DFT (PBE) run on Ti₈C₅ (R-3m, No. 166), ε_biax = +1.5% in the (0001) plane, all other strains zero finished: density of states N(E) averaged over approximately E_F ± 0.4 eV = 0.502 states/eV per atom
AM05+U run on La₃TiAl₂O₉ (P4/mmm, No. 123), under biaxial strain of +2% in the (001) plane finished: density of states N(E) averaged over approximately E_F ± 0.4 eV = 0.189 states/eV per atom, spin polarization near the Fermi level = 60.24 %, maximum site-projected spin moment = 0.641 μB